Simulation summary

C8H7NS2 (P21) by r2SCAN+D4 -> V/N 11.1 Å^3/atom
InB2As3 (P63mc, #186) by PET-OMat-S (machine-learned potential) -> V/N 18.7 Å^3/atom